First-principles data

We ran rev-vdW-DF2 on SiClI2* -> SiI2* + Cl* on PtSi(011) with Si termination, in the b < a < c setting (remark: this method missed its lab check; a bond is so stretched that an adsorbate may be little more than its pieces; an earlier saddle may be higher; further bonds break past the saddle) and found that its activation energy from the adsorbed reactant is 0.04 eV.
When Mo(CO)6 adsorbed on a full inhibitor layer of butanal (bound by butanal → C4H7O* + ½ H2; 5.9 per nm²), less one molecule per cell, on pristine Mo(110) (1.54 nm² supercell) is calculated with r2SCAN+rVV10 (remark: not checked against measurements), the molecular adsorption energy (negative if bound) is -0.44 eV.
We ran r2SCAN+rVV10 on a surface Al atom (bonded to 9 Al, and to B of the adsorbate; 0.2 Å above the adsorbate-free surface's top heavy atom) beside intact adsorbed BCl3 on bare Al(111) surface (areal coverage of 0.91 per square nanometer) and found that its length of the shortest aluminum–aluminum bond is 2.81 Å, its upper end of the Al–Al bond-length range is 2.97 Å and its Al–B bond length to the adsorbate is 2.22 Å.
When Ge-Si bond breaking by HF2⁻(aq) in SiGe modeled as a GeH(GeH3)(SiH3)-SiH3 cluster (3 extra explicit H2O, [etchant] = 1 M, direct route, no adduct) is calculated with r2SCAN-D4/SMD//B3LYP-D4 (remark: this method missed its lab check; ωB97M-V's barriers for Ge and SiGe are far above those from measured etch rates), the activation free energy at 25 °C (largest rise from the reactants or any earlier minimum) is 167.8 kJ mol⁻¹ and the log10 of the per-bond transition state theory rate in s⁻¹ at 25 °C in 1 M etchant is -16.6.